{"compound": "4H-NbSe2", "space_group": "P-6m2", "system": "Cd substituting for Nb (site 3 of 3), 1 in 12", "method": "HSE06+D3(BJ)", "remark": "doubtful: it includes the strain energy of another functional's geometry", "substitutional energy [eV]": 3.6}
{"compound": "monoclinic CuAuF₅", "space_group": "C2/c, monoclinic", "method": "r²SCAN+D3(BJ)", "lattice constant a [Å]": 6.821, "b [Å]": 8.013, "lattice parameter c [Å]": 6.835}
{"compound": "tetragonal BaRu₂BP", "space_group": "I4mm, tetragonal", "method": "PET-OMAD-S (machine-learned potential)", "lowest optical phonon frequency at Γ (imaginary shown as negative) [cm^-1]": 82.47}
{"compound": "hexagonal BP", "space_group": "P6₃/mmc, hexagonal", "method": "MGGAC", "theoretical E_g [eV]": 1.3, "expt.": "BP (zinc blende, F-43m): band gap = 1.97 eV (single crystal, 298 K, indirect, electroluminescence)"}
{"compound": "rhombohedral Sn₂Te₃", "space_group": "R-3m, rhombohedral", "method": "PET-OMAD-S (machine-learned potential)", "remark": "doubtful: it includes the strain energy of another functional's geometry", "formation enthalpy [eV per atom]": -0.2}
{"compound": "monoclinic RbBeCl₃", "space_group": "C2/m, monoclinic", "system": "potassium on the rubidium site, 1 out of 6", "method": "hybrid DFT (HSE06)", "lattice constant a [Å]": 11.38, "b [Å]": 8.857, "lattice parameter c [Å]": 5.436, "⟨d⟩ from the doped site to its 14 NNs [Å]": 3.678, "change in average atomic volume [%]": -1.012}
{"compound": "trigonal Sc₆IrSb₂", "space_group": "P31m, trigonal", "system": "neutral antimony vacancy, pure-element reservoirs, 27-atom supercell", "method": "r²SCAN+SOC", "remark": "doubtful: it includes the strain energy of another functional's geometry", "defect formation energy [eV]": 3.9}
{"compound": "Pt6Ga8Si", "space_group": "R-3", "method": "DFT (PBEsol)", "remark": "without LO-TO splitting", "highest Γ-point phonon frequency [cm^-1]": 322}
{"compound": "K6InTe4Cl", "space_group": "P63mc", "method": "r²SCAN+D3(BJ)-ATM", "formation enthalpy [eV per atom]": -1.4}
{"compound": "ordered PtS₀.₇₅Se₁.₂₅", "system": "neutral sulfur vacancy (site 2 of 3) in a sheet, calculated in a cell of 36 atoms", "method": "HISS", "theoretical largest E_g near the Fermi energy [eV]": 1.073, "theoretical ε(lowest unoccupied) − ε(highest occupied) [eV]": 1.073}
{"compound": "Sr4Ca4SiGe3", "space_group": "I4mm", "method": "optPBE-vdW", "volume [Å^3/atom]": 32}
{"compound": "LaTi₂Ga₄", "system": "(100)-oriented film, thickness: approx. 14 Å, indexing: ordered cell", "method": "hybrid DFT (HSE06)", "DOS near E_F (about ±0.2 eV) [states/eV per atom]": 0.740}
{"compound": "tetragonal InBi", "space_group": "P4/nmm, tetragonal", "system": "sulfur on the bismuth site, 1 out of 16", "method": "DFT (r2SCAN)", "remark": "doubtful: it relaxed to a cell whose proportions differ from the given one's by over 8%", "substitutional energy [eV]": -0.8}
{"compound": "monoclinic ordered SrNiSn₀.₅Si₀.₇₅Ge₀.₇₅", "space_group": "Cm, monoclinic", "method": "SevenNet-0 (machine-learned potential)", "formation enthalpy [eV per atom]": -0.5}
{"compound": "monoclinic Sc₂ZrS", "space_group": "C2/m, monoclinic", "method": "MACE-MPA-0 (machine-learned potential)", "G_Hill [GPa]": 29.48, "modulus of elasticity (Hill average) [GPa]": 79.64, "VRH Poisson's ratio": 0.351, "polycrystalline longitudinal sound velocity [km/s]": 5.616, "polycrystalline shear wave velocity [km/s]": 2.692, "elastic Debye temperature θ_D [K]": 322.8}
{"compound": "orthorhombic PtAuGa₂", "space_group": "Pmc2₁, orthorhombic", "system": "(010) surface plane, t_film = 12.7 Å", "method": "DFT (PBEsol)", "vacuum work function [eV]": 4.6}